Computed values

PBE gives Ni substituting for Ag (site 1 of 2) in LiAg3 (space group I4/mmm) (6.67% Ni) a D(E) averaged from about 0.4 eV below to about 0.4 eV above EF of 0.348 states/eV per atom.
PBEsol gives a neutral vacant Ru site (VRu) in ReRu₃ (space group P6₃/mmc, No. 194) (periodic cell with 24 atoms) a D(E) averaged from about 0.4 eV below to about 0.4 eV above EF of 0.759 states/eV per atom.
PBEsol predicts that Ga substituting for Si (GaSi) (next to 6 Ti) in TaTi₂C₂Si (space group P3m1, No. 156) (dopant: Ga, 25%) has a D(E) averaged from about 0.4 eV below to about 0.4 eV above EF of 0.340 states/eV per atom.
LDA gives alpha-ZrSi a D(E) averaged from about 0.4 eV below to about 0.4 eV above EF of 0.318 states/eV per atom.
r²SCAN gives O substituting for N (ON) (next to 6 Hf) in ordered Hf₀.₇₅Zr₀.₂₅N (space group Pm-3m, No. 221) (substitution level 1/16) a D(E) averaged from about 0.4 eV below to about 0.4 eV above EF of 0.287 states/eV per atom.
PBEsol gives a neutral Au vacancy in TlAuP2 (space group R3m) (28-atom cell) a D(E) averaged from about 0.4 eV below to about 0.4 eV above EF of 0.453 states/eV per atom.
r²SCAN gives Hf2ZrMoPb2 (space group C2/m) a D(E) averaged from about 0.4 eV below to about 0.4 eV above EF of 0.554 states/eV per atom.
PBEsol gives a neutral vacant Hf site (VHf) in Hf₂Ti₅N₇ (space group P-1, No. 2) (periodic cell with 28 atoms) a D(E) averaged from about 0.4 eV below to about 0.4 eV above EF of 0.351 states/eV per atom.
LDA predicts that LaPd₂As₂ (space group I4/mmm, No. 139) has a D(E) averaged from about 0.4 eV below to about 0.4 eV above EF of 0.337 states/eV per atom.
PBE predicts that ordered Zr₀.₅Ti₀.₅Si (space group Pmn2₁, No. 31) has a D(E) averaged from about 0.4 eV below to about 0.4 eV above EF of 0.366 states/eV per atom.
PBE+D3(BJ) predicts that As substituting for Se (site 3 of 6) in Pt4SSe6Te (space group P3m1) (1 in 24) has a D(E) averaged from about 0.4 eV below to about 0.4 eV above EF of 0.275 states/eV per atom.
r²SCAN predicts that P substituting for S (PS) in Pd₄S (space group P-42₁c, No. 114) (substitution level 1/8) has a D(E) averaged from about 0.4 eV below to about 0.4 eV above EF of 0.546 states/eV per atom.
r²SCAN gives WFe₂B₃ (space group Amm2, No. 38) a D(E) averaged from about 0.4 eV below to about 0.4 eV above EF of 0.449 states/eV per atom, a spin polarization around the Fermi energy of -20.30 % and a largest single-site spin moment (m_max) of 2.139 Bohr magnetons.
GFN1-xTB (tight binding) gives As substituting for C (AsC) in Si₅C (space group I-4m2, No. 119) (substitution level 1/5) a D(E) averaged from about 0.4 eV below to about 0.4 eV above EF of 0.132 states/eV per atom.
PBEsol gives Mo substituting for W in TiW2CN2 (space group P-6m2) (1 in 8) a D(E) averaged from about 0.4 eV below to about 0.4 eV above EF of 0.250 states/eV per atom.
r²SCAN gives substitutional Sb (SbBi) in alpha-Bi (dopant: Sb, 12.5%) (remark: doubtful) a D(E) averaged from about 0.4 eV below to about 0.4 eV above EF of 0.153 states/eV per atom.